We ran r2SCAN+rVV10 on La-substituted wurtzite AlN (16.7% cation-site substitution) ((0001) layer under equibiaxial strain of +3%, one Al40La8N48 special quasi-random cell, domain-wall-free polarity inversion through the h-BN-like layered structure) (remark: this method missed its lab check; real films switch at far lower fields) and found that its intrinsic coercive field from the path's steepest slope (forward) is 26.2 MV/cm and its intrinsic coercive field from the path's steepest slope (backward) is 25.2 MV/cm.

We ran r2SCAN on B4 Ga0.75Sc0.25N with 4.17% cation deficiency and 4.17% nitrogen deficiency in the form of charge-compensating vacancies (σ = 0, Ga34Sc12N46 SQS (one configuration), homogeneous P reversal, wurtzite → h-BN-like → inverted wurtzite) (remark: the same calculation in r2SCAN+rVV10 missed its lab check; includes an atom's hop to another site; real films switch at far lower fields) and found that its intrinsic coercive field from the path's steepest slope (forward) is 32.2 MV/cm and its intrinsic coercive field from the path's steepest slope (backward) is 31.9 MV/cm.

We ran r2SCAN on In-substituted wurtzite GaN (50% cation-site substitution) (σ = 0, Ga24In24N48 SQS (one configuration), homogeneous P reversal, wurtzite → h-BN-like → inverted wurtzite) (remark: the same calculation in r2SCAN+rVV10 missed its lab check; real films switch at far lower fields) and found that its intrinsic coercive field from the path's steepest slope (forward) is 33.4 MV/cm and its intrinsic coercive field from the path's steepest slope (backward) is 33.3 MV/cm.

When polar orthorhombic (Pca21) HfO2 with Sn on 3.12% of the cation sites and uncompensated vacancies on 3.12% of the O sites (stress-free, one quasi-random Hf31SnO62 cell, uniform polarization reversal with the polar and spacer layers swapping roles) is calculated with r2SCAN+rVV10 (remark: this method missed its lab check; another path to the same state is lower; real films switch at far lower fields), the intrinsic coercive field from the path's steepest slope (forward) is 15.7 MV/cm and the intrinsic coercive field from the path's steepest slope (backward) is 13.5 MV/cm.

We ran r2SCAN on Ce-doped Pca21 ZrO2, 12.5% of cation sites, with (100)-layered dopants occupying adjacent cation planes in sequence (mechanically free Zr28Ce4O64 cell, single-domain switching, spacer layers turning polar and polar layers nonpolar) (remark: the same calculation in r2SCAN+rVV10 missed its lab check; real films switch at far lower fields) and found that its intrinsic coercive field from the path's steepest slope (forward) is 7.2 MV/cm and its intrinsic coercive field from the path's steepest slope (backward) is 7.3 MV/cm.

When polar orthorhombic (Pca21) ZrO2 with Ga on 3.12% of the cation sites and Ta on 3.12% of the cation sites (stress-free, one quasi-random Zr30GaTaO64 cell, uniform polarization reversal with the polar and spacer layers swapping roles) is calculated with r2SCAN+rVV10 (remark: this method missed its lab check; another path to the same state is lower; real films switch at far lower fields), the intrinsic coercive field from the path's steepest slope (forward) is 13.2 MV/cm and the intrinsic coercive field from the path's steepest slope (backward) is 13.2 MV/cm.

When ZrO2:(La,Ta) in the polar Pca2₁ phase, on 6.25% and 6.25% of cation sites respectively (stress-free boundary conditions, one quasirandom Zr28La2Ta2O64 simulation cell, whole-cell polarization switching that swaps polar and spacer layers) is calculated with r2SCAN+rVV10 (remark: this method missed its lab check; real films switch at far lower fields), the intrinsic coercive field from the path's steepest slope (forward) is 7.8 MV/cm and the intrinsic coercive field from the path's steepest slope (backward) is 8.9 MV/cm.

When B-substituted wurtzite AlN (4.17% cation-site substitution) ((0001) layer under equibiaxial strain of -1%, one Al46B2N48 special quasi-random cell, domain-wall-free polarity inversion through the h-BN-like layered structure) is calculated with r2SCAN+rVV10 (remark: this method missed its lab check; real films switch at far lower fields), the intrinsic coercive field from the path's steepest slope (forward) is 42.0 MV/cm and the intrinsic coercive field from the path's steepest slope (backward) is 42.0 MV/cm.